Calculated properties

Q: What does v2-sregTM give for NiAsS (P213)?
A: The density of electronic states g(E) within roughly 0.4 eV on either side of the Fermi level is 0.510 states/eV per atom.

Q: What does r2SCAN give for the (11-20) surface of Ti4SnN2O (No. 187) (4.6 Å slab)?
A: The density of electronic states g(E) within roughly 0.2 eV on either side of the Fermi level is 0.626 states/eV per atom.